With HSE06 ΔSCF, we obtain for a Si atom (bonded to 1 H at 1.68 Å and 4 Si at 2.35 to 2.51 Å; bonded to the added H; 7.8 Å into the Si from the other interface) at interstitial H (charge -1; 8.8 Å into the Si from the interface) in a stack of SiO2 on Si(001) under 1.5% biaxial tensile strain (remark: atoms' shifts narrowly missed their lab check; one small model of the interface; the frozen core made Si's shifts 12% too large in test molecules) a Si 2p XPS chemical shift from the mean binding energy inside the defect-free silicon of -0.49 eV.